* trigonal As2 Na2 Th1 (P-3m1): PET-OMat-S (machine-learned potential) ΔH_f -0.84 eV/atom
* cubic Cd1 Ni4 Sc1 (F-43m), same cell size and shape as ScMnNi4: r²SCAN DOS within ~0.2 eV of E_F 0.599 states/eV per atom
* AgSnSb2 (Cmmm): GGA-PBEsol mass per unit volume 7.676 g/cm^3, average distance from each atom to its closest neighbor 2.833 Å, unit-cell edge length a 5.890 Å, cell parameter along the b axis 8.258 Å, lattice constant c 4.181 Å, average of the 6 shortest interatomic distances from the Ag site 2.845 Å
* orthorhombic C1 Hf3 N3 Zr1 (Amm2): GGA-PBEsol Debye temperature Θ_D from the average sound velocity 557.1 K
* rhombohedral Cr1 F6 Pb1 (R-3m): r²SCAN electron spin polarization in an energy window around E_F 100 %, largest single-site spin moment (m_max) 1.793 μB
* monoclinic ordered Mg0.25Zn0.75WO4 (P2): r²SCAN m_e* 1.50 mₑ
* trigonal ordered Mg0.125Zn0.875S (P3m1): r²SCAN m_e* 0.21 mₑ
* P2Te2SeS (P-1): r²SCAN (remark: doubtful) m_e* 0.66 mₑ
* rhombohedral Ag2 Au2 Cu1 Sn1 (R3m): GGA-PBEsol volume 19.8 Å^3/atom
* InAl2BN4 (P-42m), +2.4% uniaxial strain along [001]: GGA-PBEsol calculated E_gap 2.04 eV
* rhombohedral ordered Mg0.4Zn0.6S0.2Te0.8 (R3m): GGA-PBEsol frequency of the lowest Γ-point optical mode (negative values denote imaginary frequencies) 22.24 cm⁻¹
* tetragonal Hg1 I4 Li2 (I-42m), under an applied pressure of 0.5 GPa: r²SCAN unit-cell edge length a 6.354 Å, lattice constant c 12.43 Å, mass per unit volume 4.777 g/cm^3, average distance from each atom to its closest neighbor 2.754 Å, average of the 3 shortest interatomic distances from the I site 2.771 Å